{"formula": "NiAs-type AlAs", "sg": "P6_3/mmc, hexagonal", "xc": "DFT-r2SCAN", "average on-site harmonic force constant for aluminum [N/m]": 85, "average on-site harmonic force constant for arsenic [N/m]": 122}
{"formula": "cobalt platinum fluoride (CoPtF6)", "sg": "R-3, rhombohedral", "case": "600 K", "xc": "r2SCAN+U", "median heat-carrier MFP [nm]": 13, "κ-weighted median phonon speed [km s⁻¹]": 2.7, "τ_median of heat-conducting phonons [ps]": 4.6}
{"formula": "MgSb2S4", "sg": "C2/m, monoclinic", "xc": "r2SCAN+rVV10", "Mg root mean square displacement (1D RMSD) at 298 K [Å]": 0.117, "Sb root mean square displacement (1D RMSD) at 298 K [Å]": 0.118, "S root mean square displacement (1D RMSD) at 298 K [Å]": 0.114}
{"formula": "ordered Ga1.5Al0.5O3", "sg": "P-1, triclinic", "xc": "DFT-r2SCAN", "Ga–O nearest-neighbor distance [Å]": 1.83, "Al–O nearest-neighbor distance [Å]": 1.87}
{"formula": "MgTa2O6", "sg": "P42/mnm", "case": "Mg 2p3/2 core level", "xc": "DFT-HSE06", "binding energy with respect to the top of the valence band [eV]": 47.10}
{"formula": "VK2Br2F4", "sg": "Fmmm, orthorhombic", "xc": "r2SCAN+U", "remark": "without LO-TO splitting", "ω_max(Γ) [cm^-1]": 603}
{"formula": "VAsO4", "sg": "P2_1/c, monoclinic", "xc": "DFT-r2SCAN", "V rms displacement from equilibrium along a, ⟨u_a²⟩^(1/2), at 298 K [Å]": 0.073, "root mean square displacement (RMSD) of V along the crystallographic b axis at 298 K [Å]": 0.071, "r.m.s. amplitude of thermal vibration of V along the c-axis at T = 298 K [Å]": 0.082, "As rms displacement from equilibrium along a, ⟨u_a²⟩^(1/2), at 298 K [Å]": 0.062, "root mean square displacement (RMSD) of As along the crystallographic b axis at 298 K [Å]": 0.072, "r.m.s. amplitude of thermal vibration of As along the c-axis at T = 298 K [Å]": 0.076}
{"formula": "magnesium cobalt oxide (Mg2Co3O8)", "sg": "P6_3mc, hexagonal", "xc": "r2SCAN+U", "r.m.s. amplitude of thermal vibration of Mg along the c-axis at T = 298 K [Å]": 0.073, "u_rms of Mg perpendicular to c at 298 K [Å]": 0.071, "r.m.s. amplitude of thermal vibration of Co along the c-axis at T = 298 K [Å]": 0.062, "u_rms of Co perpendicular to c at 298 K [Å]": 0.052, "r.m.s. amplitude of thermal vibration of O along the c-axis at T = 298 K [Å]": 0.075, "u_rms of O perpendicular to c at 298 K [Å]": 0.067}
{"formula": "orthorhombic SiSe2", "sg": "Ibam, orthorhombic", "case": "p-type carriers", "xc": "HSE06 + spin-orbit coupling", "600 K Seebeck coefficient when doped to 1e+18 carriers per cubic centimeter [μV/K]": 693, "600 K Seebeck coefficient when doped to 1e+19 carriers per cubic centimeter [μV/K]": 495, "600 K Seebeck coefficient when doped to 1e+20 carriers per cubic centimeter [μV/K]": 299, "600 K Seebeck coefficient when doped to 1e+21 carriers per cubic centimeter [μV/K]": 118}
{"formula": "chromium niobium sulfide (CrNbS5)", "sg": "P2_1/m, monoclinic", "case": "300 K", "xc": "r2SCAN+rVV10", "remark": "metallic, and in good metals electrons carry most of the heat; the lattice part leaves out scattering by electrons, so may be too high", "lattice heat conductivity [W/m-K]": 7.8, "kL (no isotope scattering) [W/m-K]": 7.9, "lattice thermal conductivity including grain-boundary scattering (100 nm grains) [W/m-K]": 5.2, "lattice component of thermal diffusivity [mm²/s]": 4.0, "isochoric volumetric heat capacity [MJ/(m³ K)]": 1.93, "mode-heat-capacity-weighted average anharmonic linewidth as a percentage of frequency": 0.76}
{"formula": "Bi2PrO4Cl", "sg": "P4/mmm, tetragonal", "xc": "DFT-r2SCAN", "r.m.s. amplitude of thermal vibration of Pr along the c-axis at T = 298 K [Å]": 0.094, "u_rms of Pr perpendicular to c at 298 K [Å]": 0.070, "r.m.s. amplitude of thermal vibration of Bi along the c-axis at T = 298 K [Å]": 0.082, "u_rms of Bi perpendicular to c at 298 K [Å]": 0.080, "r.m.s. amplitude of thermal vibration of O along the c-axis at T = 298 K [Å]": 0.100, "u_rms of O perpendicular to c at 298 K [Å]": 0.082}
{"formula": "PtSe2", "sg": "R-3m", "case": "at 300 K", "expt.": "PtSe2 (P-3m1): thermal conductivity = 38.9 W/(m K) (in the basal plane, 42 nm thick flake, from Eg mode, optothermal Raman)", "xc": "r2SCAN+rVV10", "lattice heat conductivity [W/m-K]": 41, "kL (no isotope scattering) [W/m-K]": 43, "lattice thermal conductivity including grain-boundary scattering (100 nm grains) [W/m-K]": 18, "lattice component of thermal diffusivity [mm²/s]": 23, "isochoric volumetric heat capacity [MJ/(m³ K)]": 1.78, "mode-heat-capacity-weighted average anharmonic linewidth as a percentage of frequency": 0.27}
{"formula": "praseodymium zirconium sulfide (Pr2ZrS5)", "sg": "Pnma, orthorhombic", "case": "300 K", "xc": "DFT-r2SCAN", "median heat-carrier MFP [nm]": 37, "κ-weighted median phonon speed [km s⁻¹]": 2.6, "τ_median of heat-conducting phonons [ps]": 12}
{"formula": "Ga2Cu2SeS3", "sg": "C2, monoclinic", "case": "p-type carriers", "xc": "HSE06 + spin-orbit coupling", "900 K Seebeck coefficient when doped to 1e+18 carriers per cubic centimeter [μV/K]": 725, "900 K Seebeck coefficient when doped to 1e+19 carriers per cubic centimeter [μV/K]": 527, "900 K Seebeck coefficient when doped to 1e+20 carriers per cubic centimeter [μV/K]": 334, "900 K Seebeck coefficient when doped to 1e+21 carriers per cubic centimeter [μV/K]": 164}
{"formula": "CuPbAsO4", "sg": "P-1, triclinic", "case": "300 K", "xc": "DFT-r2SCAN", "50% thermal conductivity accumulation frequency at 100 nm grain size [cm^-1]": 37, "90% thermal conductivity accumulation frequency at 100 nm grain size [cm^-1]": 217}
{"formula": "titanium aluminum carbide (Ti3AlC4)", "sg": "Pm-3m, cubic", "xc": "DFT-r2SCAN", "electron–phonon coupling constant λ": 0.42, "relative contribution of the three lowest phonon branches to λ [%]": 16, "superconducting transition temperature [K]": 1.1, "superconducting Tc from anisotropic theory [K]": 1.1, "superconducting transition temperature from the McMillan formula [K]": 1.2, "critical temperature Tc estimated with the Allen–Dynes equation [K]": 1.2}